First-principles data

formula & space group & system & experiment & functional & remark & result \\
\hline
ZrHfSi$_{2}$O$_{8}$ & I$\bar{4}$m2, No. 119 & P = 12 GPa & - & AM05+SOC & - & calculated E$_{gap}$ 5.04 eV \\
Zr3SiC4 & P-43m & - & - & GGA-PBE & - & atomic volume 15.0 A^3/atom \\
TaTiGe$_{2}$ & Pmm2, No. 25 & (100) biaxial strain, ε = +2% & - & GGA-PBEsol & - & lattice constant a 2.904 Å; b-axis length 4.299 Å; unit-cell parameter c 5.262 Å; calculated density 9.453 g/cm³; mean nearest-neighbour (NN) spacing 2.745 Å; minimum first-shell distance around Ge 2.736 Å \\
ZrHfN$_{2}$ & P$\bar{6}$m2, No. 187 & - & - & r²SCAN & - & atomic volume 11.8 A^3/atom \\
pyrochlore cadmium pyroantimonate & - & - & - & PET-OMat-S+D3(BJ) (machine-learned potential) & - & atomic volume 12.7 A^3/atom \\
ZrCSi$_{2}$Te$_{8}$ & P3m1, No. 156 & - & - & PBE+D3(BJ) & - & D(E) averaged from about 0.4 eV below to about 0.4 eV above E$_{F}$ 0.634 states/eV per atom \\
KCr2O4 & Pnma & - & - & PBE+U & - & E$_{f}$ -2.10 eV atom⁻¹ \\
Ni$_{15}$Mn$_{2}$Sm$_{2}$ & R$\bar{3}$m, No. 166 & - & - & GGA-PBE & - & atomic volume 12.9 A^3/atom \\
ScN (scandium nitride) & Fm$\bar{3}$m, No. 225 & same cell size and shape as InN & unstrained ScN (rock-salt, Fm-3m): smallest direct gap 2.1 eV & MS2 & - & calculated minimum direct band gap 1.379 eV \\
Ga$_{4}$Ge$_{3}$ & C2/m, No. 12 & same cell size and shape as Sn$_{4}$Ge$_{3}$ & - & LAK & - & calculated E$_{gap}$ 0.00 eV \\
thortveitite-type In2Ge2O7 & C2/m & at 3 GPa & In2Ge2O7 (C2/m) at ambient pressure: band gap 4.43 eV & revPBE & - & calculated minimum direct band gap 1.613 eV \\
RbGaTe2 & P63/mmc & - & - & GGA-PBEsol & - & E$_{f}$ -0.46 eV atom⁻¹ \\
Mo3P & I-42m & +1% biaxial strain in the (001) plane, other dimensions held & - & PET-OMAD-S (machine-learned potential) & - & strain energy per atom 4.918 meV atom⁻¹; ⟨σ$_{∥}$⟩ (tension positive) 5.394 GPa \\
PbCdTe$_{2}$ & R3m, No. 160 & - & - & B3LYP & - & calculated minimum direct band gap 2.399 eV \\
GeSi$_{4}$C$_{4}$Sn & Imm2, No. 44 & under biaxial strain of +3% in the (001) plane, other dimensions fixed & - & PET-OMat-S (machine-learned potential) & - & strain energy per atom 22.60 meV atom⁻¹; ⟨σ$_{∥}$⟩ (tension positive) 8.637 GPa \\
MgSiO$_{3}$ (magnesium metasilicate) & R32, No. 155 & under uniaxial strain of +1.2% in the [1$\bar{1}$00] direction & - & GGA-PBE & - & electron band mass 0.37 m0 \\
VFeCl6 & - & sheet & - & GGA-PBEsol & doubtful & lattice constant a 5.959 Å \\
MgZnGeO4 & I212121 & +1.2% uniaxial strain along [010] & - & GGA-PBE & - & atomic volume 12.6 A^3/atom \\
Al$_{3}$Co & Pm$\bar{3}$m, No. 221 & - & - & GGA-PBEsol & without LO-TO splitting & highest Γ-point phonon frequency 408 cm-1 \\
AlIn$_{3}$Sb$_{3}$As & R3m, No. 160 & - & - & GGA-PBE & - & E$_{f}$ -0.15 eV atom⁻¹ \\
spinel nickel indium sulfide & - & [111] axis strained by -2.25%, remaining dimensions unchanged & - & GGA-PBEsol & - & D(E) averaged from about 0.4 eV below to about 0.4 eV above E$_{F}$ 0.670 states/eV per atom; electron spin polarization in an energy window around E$_{F}$ -19.31 %; max. atomic spin moment m$_{s}$ 0.583 μB; strain energy per atom 3.873 meV atom⁻¹; uniaxial stress σ (positive in tension) -2.851 GPa \\
InKH$_{2}$O$_{2}$ & Amm2, No. 38 & - & - & GGA-PBE & - & E$_{f}$ -1.01 eV atom⁻¹ \\
rock-salt NaBr & Fm-3m & at 3 GPa & - & RPBE & - & electron band mass 0.33 m0 \\
AlNaTe$_{2}$ & I4/mcm, No. 140 & - & - & PET-OMat-S+D3(BJ) (machine-learned potential) & - & atomic volume 27.5 A^3/atom \\